First-principles data

Calculations on the reaction CH3CH2CH2* → CH3CHCH2* + H* on Al/Ir-terminated IrAl(110) with optB88-vdW//rev-vdW-DF2 (remark: not checked against measurements) yield a reaction energy relative to isolated adsorbed species, without coadsorbate interactions of -0.50 eV.
Calculations on the reaction CH2N* → HCN* + H* on Si/Ti-terminated C54-TiSi2(131) (axes a < b < c) with RPBE//rev-vdW-DF2 (remark: not checked against measurements; the surface itself rearranges) yield a reaction energy relative to isolated adsorbed species, without coadsorbate interactions of 0.81 eV.
Calculations on CHCHCHCHC* -> CHCCHCHC* + H* on γ-TiAl(110) with Al termination with rev-vdW-DF2 (remark: not checked against measurements) yield a reaction energy relative to isolated adsorbed species, without coadsorbate interactions of -0.21 eV.
With HSE06-D3(BJ)//r2SCAN+rVV10, we obtain for the reaction Cl* + H* → HCl(g) (recombinative desorption) at two neighbouring top atoms (Si-Cl and Si-H) on otherwise H-saturated 4H-SiC(0001) (0.98 nm² surface cell) (remark: not checked against measurements; its electronic state is in doubt) an E$_{rxn}$ to fully separated products of 4.35 eV.
Calculations on the reaction Pt(cyclo[CH2CH2CHCHCH2CHCHCH])* → Pt* + cyclo[CH2CH2CHCHCH2CHCHCH]* on Si-terminated PtSi(011) (axes b < a < c) with RPBE//rev-vdW-DF2 (remark: this method puts whole depositions too far uphill; the surface itself rearranges) yield a reaction energy relative to isolated adsorbed species, without coadsorbate interactions of 0.81 eV.
With r2SCAN+rVV10, we obtain for the reaction [C5H7O2]* + Ru(chd)(CO)3 → [C5H7O2]Ru(chd)(CO)2* + CO (Ru(chd)(CO)3 = tricarbonyl(1,3-cyclohexadiene)ruthenium) at a full inhibitor layer of acetylacetone (enol) (bound by Hacac → C5H7O2* + ½ H2; 2.5 per nm²) on bare (0001) face of ruthenium (1.57 nm² supercell) (remark: not checked against measurements) a ΔE$_{rxn}$ (separated reactants → adsorbed products) of 0.60 eV and a reaction energy from the separated reactants to the separated products of 0.82 eV.
Calculations on AlCl2I* dissociation to AlCl2* + I* on the Al3Sc(111) surface exposing both Al and Sc with rev-vdW-DF2 (remark: this method puts whole depositions too far uphill) yield a reaction energy relative to isolated adsorbed species, without coadsorbate interactions of -0.14 eV.
With r2SCAN+rVV10, we obtain for the reaction [C4H9S]* + Hf(OtBu)4 → OtBu* + [C4H9S]Hf(OtBu)3* (Hf(OtBu)4 = tetrakis(tert-butoxo)hafnium) at a full inhibitor layer of butanethiol (bound by BuSH → C4H9S* + ½ H2; 6.1 per nm²), less one molecule per cell, on bare Cu(111) (1.48 nm² cell) (remark: not checked against measurements; a product has no bond to the surface, and might desorb; a surface atom is drawn up, over an unknown barrier; the separated products may be too high) a reaction energy from the separated reactants to the separated products of 4.57 eV.
With rev-vdW-DF2//r2SCAN+rVV10, we obtain for the reaction SiH2(g) → SiH2* (addition to dangling bonds; the Si atom bridges the two sites) at the two atoms of one dimer (bare Si and bare Si) on Cl/Si(001)-(2×1), Cl-covered everywhere but the reaction site (2.36 nm² surface cell) (remark: not checked against measurements; a structure isn't fully relaxed) an E$_{rxn}$ (product vs. separated reactants) of -3.52 eV.
With optB88-vdW//rev-vdW-DF2, we obtain for the reaction Rh(EtCp)(CO)2* → Rh(cyclo[C(CHCH3)CHCHCHCH])(CO)2* + H* on Rh(111) (remark: this method puts whole depositions too far uphill; a ligand is bound by another atom than usual) a reaction energy relative to isolated adsorbed species, without coadsorbate interactions of -0.56 eV.
Calculations on the surface reaction SiF* + H* → HF* + Si* on the Si-terminated NbSi$_2$(10$\bar{1}$2) surface with r2SCAN+rVV10//rev-vdW-DF2 (remark: not checked against measurements) yield a reaction energy relative to isolated adsorbed species, without coadsorbate interactions of 1.98 eV.
Calculations on the reaction Ni(tmeda)Cl2* + SiH3* → Ni(tmeda)Cl* + SiH3Cl* on Ni-terminated δ-Ni2Si(100) (axes b < a < c) (tmeda: tetramethylethylenediamine) with optB88-vdW//rev-vdW-DF2 (remark: this method puts whole depositions too far uphill) yield a reaction energy relative to isolated adsorbed species, without coadsorbate interactions of -0.72 eV.
With HSE06-D3(BJ)//r2SCAN+rVV10, we obtain for the reaction O-H* + IMe → O* and (IMe·H)* (IMe = 1,3-dimethylimidazol-2-ylidene) on a-Al$_2$O$_3$ (7.2 OH/nm²) (1.11 nm² supercell) (remark: not checked against measurements; one patch of a glass that a learned potential made; the slab has a lower form) a ΔE$_{rxn}$ (separated reactants → adsorbed products) of -1.81 eV.
With rev-vdW-DF2//r2SCAN+rVV10, we obtain for the etch step *WF4 + *F → WF5(g) (the W is an adatom, and takes F from the terrace) on W(110) with 0.9×10¹⁴ F/cm² on its terrace (1.13 nm² surface cell) (remark: not checked against measurements) a reaction energy with the adsorbed products as the final state of 0.65 eV and an E$_{rxn}$ to the adsorbed product (lowest-energy configuration found) of 0.57 eV.
Calculations on the etch step *OH + *OH → *O + H2O(g) (H2O forming from OH and a neighbouring OH; once the site has reacted with 2 HCl) on bare wz-ZnO(10$\bar{1}$0) (1.34 nm² surface cell) with ωB97M-V//r2SCAN+rVV10 (remark: not checked against measurements; the initial surface may have a lower form) yield a ΔE to the separated products of 2.35 eV and a reaction energy with the adsorbed products as the final state of 1.18 eV.
Calculations on the reaction O-H* + Ru(C6H6)(chd) → O-Ru(C6H6)(chd·H)* (Ru(C6H6)(chd) = (benzene)(1,3-cyclohexadiene)ruthenium) on amorphous SiO2 with 4.1 OH per nm² (1.45 nm² cell) with ωB97M-V//r2SCAN+rVV10 (remark: not checked against measurements; one patch of a glass that a learned potential made; the slab has a lower form) yield a ΔE$_{rxn}$ (separated reactants → adsorbed products) of -1.46 eV.